{"formula": "SrMg2Bi2(10-11) (P-3m1)/SiGe(110) (F-43m) heterostructure", "xc": "r²SCAN+rVV10 with HSE06 band edges", "remark": "this method missed its lab check", "hole barrier from SrMg2Bi2 into SiGe [eV]": 0.38}
{"formula": "ordered CoGa0.25Al0.75", "sg": "#47", "xc": "r²SCAN with spin–orbit coupling", "MAE/V [MJ/m³]": 0.13, "magnetic anisotropy ΔE [meV per magnetic atom]": 0.018}